Calculated properties

DD-PBE0 on HSE06 geometries gives the complex formed by a Zr-for-Hf substitution and interstitial O in monoclinic hafnium oxide (charge +1, spin 1/2, about C1 symmetry, nucleus: O with 1 O at 1.37 Å, 2 Hf at 2.17 to 2.34 Å and 1 Zr at 2.29 Å, 1.37 Å from the atom with the most spin) (remark: this charge is never the stable one) a Fermi contact hyperfine coupling a$_{iso}$ of ¹⁷O of -16.9 MHz, an axial component of the ¹⁷O hyperfine tensor, (A∥ − A$_{iso}$)/2 of -29.5 MHz, a ¹⁷O quadrupole coupling constant of -15.6 MHz and a ∫(ρ↑ − ρ↓) dV over the atom's Voronoi cell of 0.144 electrons.